Computed values

- NaLiBaSnO4 [I-4]: RPA@r2SCAN mixing energy relative to Li₂BaSnO₄ and Na₂BaSnO₄ in the I4̄2m structure -16.61 meV per atom